Calculated properties

* LiICl2 in No. 166: MACE-MPA-0 (machine-learned potential) ΔHf -0.9 eV/atom
* YSc2In2N5 in P-1: PBEsol density 6.426 g/cc, mean NN distance 2.261 Å, a-axis lattice constant 5.617 Å, unit-cell parameter b 6.590 Å, cell parameter along the c axis 7.321 Å
* ordered CdSe0.5Te0.5 in No. 160, -1.5% (0001) biaxial strain: r²SCAN+D4 V/N 31 A^3/atom
* Zn2SSe in P-4m2: PET-OMat-S+D3(BJ) (machine-learned potential) ΔE relative to Cm 3.11 meV atom⁻¹